Computed values

| Compound | Case | Theory | Remark | Log10 of an upper bound on the high-pressure rate constant in s⁻¹ (200 °C) | Log10 of an upper bound on the high-pressure rate constant in s⁻¹ (300 °C) | Log10 of an upper bound on the high-pressure rate constant in s⁻¹ (400 °C) |
|---|---|---|---|---|---|---|
| gas-phase reaction SBr2 → SBr + Br | - | a collision-limit estimate on ωB97M(2)//PBE0-D3(BJ) | not checked against measurements | -6.4 | -2.5 | 0.2 |
| the gas-phase reaction SiCl3I → SiCl2I + Cl | - | a collision-limit estimate on ωB97M(2)//PBE0-D3(BJ) | not checked against measurements | -31.4 | -22.8 | -16.8 |
| gas-phase reaction Ga(guan) → Ga + guan | guan: N,N'-diisopropyl-2-dimethylamidoguanidinato | a collision-limit estimate on ωB97M-V//PBE0-D3(BJ) | not checked against measurements; unsure, as CCSD(T) disagrees | -22.4 | -15.5 | -10.6 |
| gas-phase reaction CdMe → Cd + Me | - | a collision-limit estimate on r²SCAN-D4//PBE0-D3(BJ) | not checked against measurements | 9.9 | 10.8 | 11.4 |
| the gas-phase reaction V(iBu)Cl3 → VCl3 + iBu | - | a collision-limit estimate on ωB97M(2)//PBE0-D3(BJ) | not checked against measurements | -1.4 | 2.3 | 5.0 |
| gas-phase reaction Ni(PF3)2 → Ni(PF3) + PF3 | - | a collision-limit estimate on ωB97M(2)//PBE0-D3(BJ) | not checked against measurements | -2.0 | 1.5 | 3.9 |
| the gas-phase reaction BCl2(NCO) → BCl2 + NCO | - | a collision-limit estimate on r²SCAN-D4//PBE0-D3(BJ) | not checked against measurements | -40.0 | -29.8 | -22.6 |
| gas-phase reaction CHBr3 → CBr3 + H | - | a collision-limit estimate on ωB97M-V//PBE0-D3(BJ) | not checked against measurements | -26.4 | -18.8 | -13.5 |
| the gas-phase reaction Cr(PF3)5 → Cr(PF3)4 + PF3 | - | a collision-limit estimate on r²SCAN-D4//PBE0-D3(BJ) | not checked against measurements | -1.7 | 1.8 | 4.3 |
| the gas-phase reaction MgCp(OSiMe3) → MgCp + OSiMe3 | - | a collision-limit estimate on ωB97M-V//PBE0-D3(BJ) | not checked against measurements | -34.6 | -25.2 | -18.5 |
| the gas-phase reaction Zr(MeCp)Br3 → Zr(MeCp)Br2 + Br | - | a collision-limit estimate on CCSD(T)//PBE0-D3(BJ) | not checked against measurements | -26.0 | -18.5 | -13.2 |
| gas-phase reaction Ru(allyl)2(cod) → Ru(allyl)2 + cod | cod: 1,5-cyclooctadiene | a collision-limit estimate on ωB97M(2)//PBE0-D3(BJ) | not checked against measurements; far from the other functionals; a ground state's spin is unsure | -8.8 | -3.5 | 0.2 |
| gas-phase reaction AlCl2(hfac) → AlCl2 + hfac | hfac: hexafluoroacetylacetonato | a collision-limit estimate on CCSD(T)//PBE0-D3(BJ) | not checked against measurements | -42.0 | -30.9 | -23.2 |
| the gas-phase reaction Sc(allyl)3 → Sc(allyl)2 + allyl | - | a collision-limit estimate on CCSD(T)//PBE0-D3(BJ) | not checked against measurements; the program warned about an electronic state | -14.4 | -8.5 | -4.4 |
| gas-phase reaction Cu(OEt) → Cu + OEt | - | a collision-limit estimate on ωB97M-V//PBE0-D3(BJ) | not checked against measurements | -10.7 | -6.0 | -2.6 |
| the gas-phase reaction Ag(hfac)(C2Me2) → Ag(hfac) + butyne | C2Me2: 2-butyne, butyne: 2-butyne, hfac: hexafluoroacetylacetonato | a collision-limit estimate on ωB97M(2)//PBE0-D3(BJ) | not checked against measurements | 5.5 | 7.7 | 9.3 |
| gas-phase reaction Ti(NMe2)3(OSiMe3) → Ti(NMe2)3 + OSiMe3 | - | a collision-limit estimate on PBE0-D3(BJ) | not checked against measurements | -35.9 | -26.2 | -19.4 |
| the gas-phase reaction SiF(OH)3 → Si(OH)3 + F | - | a collision-limit estimate on PBE0-D3(BJ) | not checked against measurements | -55.2 | -42.5 | -33.7 |
| gas-phase reaction [La(OtBu)3]2 → 2 La(OtBu)3 | - | a collision-limit estimate on ωB97M-V//PBE0-D3(BJ) | not checked against measurements | -7.2 | -2.4 | 1.0 |
| gas-phase reaction GeCl2(NMe2)2 → GeCl2(NMe2) + NMe2 | - | a collision-limit estimate on PBE0-D3(BJ) | not checked against measurements | -9.8 | -4.5 | -0.8 |
| gas-phase reaction Mo(NtBu)2I2 → Mo(NtBu)2I + I | - | a collision-limit estimate on PBE0-D3(BJ) | not checked against measurements | -14.3 | -8.7 | -4.8 |
| gas-phase reaction Y(OEt)3 → Y(OEt)2 + OEt | - | a collision-limit estimate on ωB97M(2)//PBE0-D3(BJ) | not checked against measurements | -31.4 | -22.7 | -16.5 |
| gas-phase reaction [Sr(Me-amd)2]2 → 2 Sr(Me-amd)2 | Me-amd: N,N'-dimethylacetamidinato | a collision-limit estimate on PBE0-D3(BJ) | not checked against measurements | -1.3 | 2.3 | 4.8 |
| the gas-phase reaction [MoCp(CO)3]2 → 2 MoCp(CO)3 | - | a collision-limit estimate on ωB97M(2)//PBE0-D3(BJ) | not checked against measurements | -0.5 | 3.4 | 6.1 |